{"compound": "HfSnSe₃S", "system": "two-dimensional crystal", "method": "PET-MAD-S 1.6+D3(BJ) (machine-learned potential)", "E_mix (reference: HfSnS₄ and HfSnSe₄ sheets of the same type) [meV per atom]": -7.265}